First-principles data

When Ti2RhSi2 (space group P4/mbm) is calculated with MACE-MPA-0 (machine-learned potential), the B0 is 154 GPa.
When Ti5CuAl4 (101) (space group P4/mmm) (film thickness 8.3 Å) is calculated with HSE06, the E_vac − EF is 3.6 eV.
We ran vdW-DF-C09 on a Ta substitutional on Ti (TaTi) in Ti2Co3Al (space group Cmmm) (substitution level 1/8) and found that its density of states N(E) averaged over approximately EF ± 0.4 eV is 0.911 states/eV per atom, its spin polarisation near the Fermi level is 8.66 %, its total magnetization of the cell is 6.382 Bohr magnetons and its largest on-site spin moment is 0.601 Bohr magnetons.
We ran rVV10 on a neutral Ti antisite on the Ru site (TiRu) (site 1 of 3) in Ti4Ru5Si (space group P4/mmm) (cell size N_atoms = 40) and found that its density of states N(E) averaged over approximately EF ± 0.4 eV is 0.408 states/eV per atom.
When a (001) film of Cu2Al (about 11 Å thick) is calculated with WC, the E_vac − EF is 4.5 eV.
We ran r2SCAN on BaCuSn (space group C2/m) and found that its mean atomic volume is 30 Å³/atom.
When La2Cu4AsP2 (space group C2221) is calculated with r2SCAN, the formation energy from the elements is -0.7 eV atom⁻¹.
When AgCd2AlTe4 (space group I-42m) is calculated with PBEsol, the elastic modulus C33 is 57.02 GPa, the elastic modulus C44 is 21.40 GPa, the highest zone-center phonon frequency of the computed cell is 297.6 cm^-1, the Poisson's ratio (Hill) is 0.346, the speed of sound (longitudinal, polycrystalline) is 3.424 km s⁻¹ and the shear sound speed (polycrystalline) is 1.661 km s⁻¹.
When a Rh substitutional on Nb (RhNb) in AlB2-type niobium diboride (space group P6/mmm) (substitution level 1/8) is calculated with HSE06 (remark: doubtful: it includes the strain energy of another functional's geometry), the energy of substitution is 2.6 eV.
We ran r2SCAN+SOC on a neutral Zn monovacancy (VZn) (site 1 of 3) in Ba2AgZn4Ge3 (space group P-4m2) (cell size N_atoms = 40) and found that its density of states N(E) averaged over approximately EF ± 0.4 eV is 0.357 states/eV per atom.
When Fe2Co2Al7 (100) (space group C2/m) (film thickness 8.9 Å) is calculated with MVS, the calculated energy band gap is 0.0 eV.
When a neutral S monovacancy (VS) (next to 4 Zn) in Cd2Zn3S3Se2 (space group Cm) (cell size N_atoms = 30) is calculated with r2SCAN, the average outward displacement of the defect's nearest neighbors is 0.057 Å and the max. displacement of host atoms is 0.750 Å.
We ran r2SCAN+rVV10 on Ca2Zn2SO3 (space group Pmm2) (remark: doubtful: it includes the strain energy of another functional's geometry) and found that its enthalpy of mixing ΔH_mix from the Pmmn end members CaZnO2 and CaZnS2 is 177.9 meV atom⁻¹.
When a free-standing 2D crystal of titanium trisulfide (space group Cmcm) (number of layers: 1) is calculated with rVV10, the E_vac − E_VBM is 5.6 eV.
When SiSTe (space group P21/c) is calculated with PET-OMAD-S+D3(BJ) (machine-learned potential), the formation energy from the elements is -0.3 eV atom⁻¹.
When BaSnO2 (space group Pmmn) is calculated with HSE06, the mean atomic volume is 25 Å³/atom.
When rubidium ozonide (001) (space group P21/c) (film thickness 7.4 Å) is calculated with HSE06, the calculated smallest direct gap is 1.387 eV.
We ran HSE06 on a Cd substitutional on Cu (CdCu) in Cu2In2S3Te (space group C2) (substitution level 1/8) and found that its calculated largest gap near EF is 0.746 eV and its calculated HOMO-LUMO gap is 0.000 eV.
We ran r2SCAN on Y2GaSi2 (100) (space group Immm) (film thickness 4.0 Å) and found that its density of states N(E) averaged over approximately EF ± 0.2 eV is 0.535 states/eV per atom.
We ran LDA on a neutral As antisite on the Sb site (AsSb) (site 3 of 3) in Al7As4Sb3 (space group Cm) (28-site supercell, all Δμ = 0 relative to the elemental phases) (remark: doubtful: it includes the strain energy of another functional's geometry) and found that its formation energy is -0.5 eV.
When MgIrLi2 (space group Fmmm) is calculated with TM, the density of states N(E) averaged over approximately EF ± 0.4 eV is 0.423 states/eV per atom.
When LaGaTeS (space group Pm) is calculated with PET-MAD-S 1.6+D3(BJ) (machine-learned potential), the formation energy from the elements is -1.5 eV atom⁻¹.
We ran rev-vdW-DF2 on a neutral Ga monovacancy (VGa) (site 5 of 8) in Ga8Te2Se3S3 (space group P1) (32-site supercell, all Δμ = 0 relative to the elemental phases) and found that its formation energy is 2.1 eV.
We ran evGW0@r2SCAN on a neutral Se antisite on the Te site (SeTe) in ordered GeSe0.75Te0.25 (space group Pm) (cell size N_atoms = 32) and found that its calculated largest gap near EF is 1.213 eV and its calculated HOMO-LUMO gap is 1.213 eV.